Br2 adsorbed on bare Si(100), with buckled dimers (p(2×2)), coverage 0.85 per nm², reacted: split into 2 × Br (on Si), 1 Br-Br bond opened by r²SCAN+rVV10 → shortest bond from adsorbate Br to surface Si 2.24 Å
atomic Br adsorbed on Si-terminated hexagonal MoSi2(10-11) by rev-vdW-DF2 (remark: the surface itself rearranges) → shortest bond from adsorbate Br to surface Si 2.40 Å, shortest bond from adsorbate Br to surface Mo 2.73 Å
adsorbed Br atom on Si-precovered Mo(110), Si precoverage 14.3 × 10¹⁴ cm⁻², surface cell area 1.12 nm² by rev-vdW-DF2 → shortest bond from adsorbate Br to surface Si 2.29 Å